- orthorhombic Al$_2$BeO$_4$ (No. 62): GGA-PBE static ε$_r$ 9.6; vs experimental value: static permittivity = 8.93 (chrysoberyl)